{"formula": "Ag1 Au1 Bi2 Cd2", "sg": "R3m, No. 160", "case": "under biaxial strain of -1% in the (0001) plane", "xc": "DFT (PBE)", "electronic DOS in a window of about ±0.2 eV centered on the Fermi energy [states/eV per atom]": 0.366, "strain energy Es [meV atom⁻¹]": 0.949, "average in-plane stress (σxx + σyy)/2 (tensile > 0) [GPa]": -0.569}
{"formula": "Se2 W1", "case": "two-dimensional structure, at the lattice parameters of WS₂", "xc": "DFT (PBEsol)", "VBM depth below vacuum [eV]": 5.03}
{"formula": "N1 Si1 Ta1 W1", "sg": "Pmm2, No. 25", "xc": "r2SCAN+rVV10", "electronic DOS in a window of about ±0.2 eV centered on the Fermi energy [states/eV per atom]": 0.347, "average electron speed at the Fermi level [10⁵ m/s]": 4.839}
{"formula": "TaNbN2", "sg": "P-6", "case": "+2.25% shear strain between [11-20] and [1-100]", "xc": "DFT (PBE)", "electronic DOS in a window of about ±0.4 eV centered on the Fermi energy [states/eV per atom]": 0.127}
{"formula": "Fe2AsCl", "case": "sheet", "xc": "DFT (PBEsol)", "electronic DOS in a window of about ±0.2 eV centered on the Fermi energy [states/eV per atom]": 0.469, "spin polarisation of the electronic states near the Fermi level [%]": 38.68, "largest on-site spin moment [Bohr magnetons]": 2.318}
{"formula": "ordered In₀.₅Al₀.₅MnSn", "sg": "P4mm, No. 99", "case": "spin-paired calculation", "xc": "DFT-LDA", "cell volume per atom [Å^3/atom]": 17.3}
{"formula": "ordered PbZr₀.₅Ti₀.₅O₃", "sg": "Pmm2, No. 25", "case": "+1.5% [100] uniaxial strain, lateral dimensions fixed", "xc": "SevenNet-0 (machine-learned potential)", "strain energy Es [meV atom⁻¹]": 1.756, "applied uniaxial stress (σ > 0 for tension) [GPa]": 2.555}
{"formula": "Cl1 Mg2 P1", "sg": "R3m, No. 160", "xc": "r2SCAN+D3(BJ)", "remark": "doubtful", "hole effective mass (harmonic mean over directions) [m0]": 0.466}
{"formula": "orthorhombic perovskite BaZrS₃", "case": "under biaxial strain of +2% in the (100) plane", "xc": "DFT (PBEsol)", "cell volume per atom [Å^3/atom]": 23.9}
{"formula": "ordered W₀.₅Mo₀.₅Se₂", "sg": "P-6m2, No. 187", "xc": "rev-vdW-DF2", "elastic stiffness c33 [GPa]": 50.03, "elastic stiffness c44 [GPa]": 16.97, "polycrystalline Poisson's ratio ν (Hill average)": 0.207}
{"formula": "baddeleyite TiO₂", "measured": "density = 4.72 g/cm³ (akaogiite)", "xc": "DFT (PBEsol)", "density ρ [g/cm3]": 4.650, "mean nearest-neighbour distance [angstrom]": 1.908, "lattice parameter a [angstrom]": 4.774, "cell parameter along the b axis [angstrom]": 4.857, "c-axis lattice parameter [angstrom]": 4.996, "∠(a, c) of the conventional cell [degrees]": 100.0}
{"formula": "Hf1 Li8 O6", "sg": "R-3, No. 148", "xc": "DFT (PBEsol)", "remark": "doubtful", "average electron effective mass [m0]": 1.53}